C16 Zr2Ni (I4/mcm), (321) surface, no spin; DFT-r2SCAN; surface energy 1.99 J/m2
(1 1 0)-oriented Cu2HgSnTe2S2 surface (#1); r2SCAN+rVV10 (remark: may be polar); surface energy 0.47 J/m2
La<sub>3</sub>HgO<sub>2</sub>(013) surface (Immm); DFT-r2SCAN; surface energy 0.85 J/m2
Ca7Mn(O2)8 (P1), (01-1) surface; DFT-r2SCAN; surface energy 0.69 J/m2
Ba<sub>2</sub>GeTe<sub>2</sub>Se<sub>2</sub>(010) surface (P2<sub>1</sub>/m); r2SCAN+rVV10; surface energy 0.43 J/m2
TaNbO4 (Cmmm), (111) surface; DFT-r2SCAN; surface energy 0.87 J/m2
cubic scandium dodecaboride(210) surface; r2SCAN+rVV10; surface energy 3.01 J/m2
Hf2GaSi (P21/m), (111) surface; DFT-r2SCAN; surface energy 1.76 J/m2
NbMnGe (P-62m), (10-10) surface; DFT-r2SCAN; surface energy 2.04 J/m2
Ag<sub>5</sub>Cd<sub>3</sub>(31-2) surface (C2/m); r2SCAN+rVV10; surface energy 1.04 J/m2
Sc2O3 (R-3c), (10-14) surface; DFT-r2SCAN; surface energy 1.66 J/m2
Ag<sub>2</sub>ZnSiS<sub>4</sub>(211) surface (I-4); DFT-r2SCAN; surface energy 0.51 J/m2
NaCl-type ThGe(100) surface; DFT-PBEsol; surface energy 1.01 J/m2
SrMg<sub>4</sub>Ag(112) surface (Cmcm); DFT-r2SCAN; surface energy 0.65 J/m2
Nb6RuPd (Pm-3), (321) surface; DFT-r2SCAN; surface energy 2.64 J/m2
Hf<sub>2</sub>Ti<sub>3</sub>Ga<sub>4</sub>(001) surface (Cmcm); DFT-r2SCAN (remark: perhaps lowered by a distortion); surface energy 1.83 J/m2
Sc<sub>3</sub>TlB(310) surface (Pm-3m); DFT-r2SCAN; surface energy 1.51 J/m2
Nd2Co3Al9 (Cmcm), (111) surface, no spin; DFT-r2SCAN; surface energy 1.71 J/m2
Ba<sub>8</sub>Sr<sub>7</sub>Bi<sub>8</sub>CdIn<sub>8</sub>O<sub>48</sub>(-111) surface (P1); DFT-r2SCAN (remark: may be polar); surface energy 1.18 J/m2
BiIn2Te3 (Immm), (001) surface; RPBE; surface energy 0.06 J/m2
Mg<sub>2</sub>Sn<sub>2</sub>AsP<sub>3</sub>(11-1) surface (C2); r2SCAN+rVV10; surface energy 0.87 J/m2
Hg<sub>6</sub>Si<sub>2</sub>O<sub>7</sub>(10-1) surface (C2/m); DFT-r2SCAN; surface energy 0.43 J/m2
BaLaCuS<sub>3</sub>(130) surface (Cmcm); DFT-r2SCAN; surface energy 0.47 J/m2
stannite Cu<sub>2</sub>HgGeTe<sub>4</sub>(112) surface (I-42m); r2SCAN+rVV10; surface energy 0.48 J/m2